{"formula": "rhombohedral RbGeI3", "xc": "PET-OMat-S (machine-learned potential)", "B0 [GPa]": 7}
{"formula": "Sb3InS3Se3", "sg": "R3m", "xc": "PET-OMAD-S+D3(BJ) (machine-learned potential)", "B0 [GPa]": 47}
{"formula": "tetragonal Al2TiLaO6", "sg": "P4/mmm", "xc": "SevenNet-0 (machine-learned potential)", "B0 [GPa]": 220}
{"formula": "tetragonal CGeSi14", "sg": "P-4m2", "xc": "PET-OMat-S (machine-learned potential)", "B0 [GPa]": 91}